Computed values

Cu3Pt6WMo2 (Cmmm) by rev-vdW-DF2 → mean density of states in a window of roughly ±0.4 eV centred on EF 0.562 states/eV per atom